Simulation summary

Compound & System & Functional & Remark & Quadrupole coupling C_Q of ¹¹⁵In [MHz] & Field-gradient asymmetry η \\
\hline
amorphous InZnO_x (In/Zn = 2/1) & In atom (bonded to 5 O; 3.30 Å from the defect) at an O vacancy holding two H (charge +2; as one H on metal and a hydroxyl; the missing O was bonded to 1 In and 2 Zn; nearest metals Zn at 1.7 Å, In at 2.1 Å, Zn at 2.5 Å, In at 3.4 Å and In at 3.5 Å) & DFT (r2SCAN) & such values missed their lab check, which had only other elements; a learned potential made the glass & 181 & 0.77 \\